DFT results

MnLa2C2 (I4/mmm) was studied in PBEsol, where its density equals 6.408 g/cc, its mean nearest-neighbour distance equals 2.151 angstrom, its a equals 3.854 angstrom, its length of lattice vector c equals 12.45 angstrom and its average distance from the Mn site to its 2 nearest neighbors equals 1.807 angstrom.
MnLa$_{2}$CaO$_{6}$ (R$\bar{3}$, No. 148) was studied in PBEsol, where its density equals 6.083 g/cc, its mean nearest-neighbour distance equals 2.028 angstrom, its a equals 5.763 angstrom, its length of lattice vector c equals 13.35 angstrom and its average distance from the Ca site to its 6 nearest neighbors equals 2.242 angstrom.
Within HSE06+D3, SnSiSSe$_{3}$ (P2$_{1}$/m, No. 11) is found to have a density of 4.894 g/cc, a mean nearest-neighbour distance of 2.457 angstrom, an a of 6.321 angstrom, a lattice constant b of 3.598 angstrom, a length of lattice vector c of 12.41 angstrom and a cell angle beta (conventional cell) of 90.70 deg.
AgNiLa$_{2}$Ge$_{4}$ (Amm2, No. 38) was studied in PBEsol, where its density equals 7.572 g/cc, its mean nearest-neighbour distance equals 2.610 angstrom, its a equals 4.302 angstrom, its lattice constant b equals 4.329 angstrom, its length of lattice vector c equals 17.31 angstrom and its average distance from the Ag site to its 5 nearest neighbors equals 2.585 angstrom.